According to r²SCAN+rVV10, a Cl atom (in a molecule with no bond to the surface; bonded to 3 F) of intact adsorbed ClF3 on hydroxylated α-Al2O3(0001) (15.3 bridging OH/nm²) (coverage 0.73 per nm²) has a smallest bonded Cl–F distance of 1.69 Å, a longest Cl–F bond length of 1.81 Å and a height above the topmost non-hydrogen atom of the adsorbate-free surface of 2.2 Å.